Simulation summary

r2SCAN+rVV10 gives a short-circuited SrRuO3/PbTiO3/SrRuO3 (001) capacitor with a tetragonal P4mm film and RuO2-terminated electrodes (17 cation planes thick, ending in PbO, cubic perovskite SrRuO3 strained to fit the film, abrupt single-domain model, with Ba in place of all the outermost cations at its top interface, polarized away from the top interface, at the interface that the polarization points toward) (remark: not checked against measurements) a surface density of contacts between the film's Pb and the electrode's Sr of 6.6 per nm², a shortest contact distance between film Pb and electrode Sr atoms of 3.89 Å and an average length of interfacial contacts between Pb atoms of the film and Sr atoms of the electrode of 3.89 Å.